DFT results

Formula, Symmetry, Case, Method, Mean atomic volume [Å3/atom]
tetragonal Ir₄PtRuSi₆, "I-42m, tetragonal", -, LDA, 15.4
Al5NP2As2, R3m, -, PBE, 19.7
HfTa4C5, R-3m, -0.5% biaxial strain in the (0001) plane, PET-OMAD-S (machine-learned potential), 11.1
TiSnO4, R-3m, -, MACE-MPA-0 (machine-learned potential), 10.4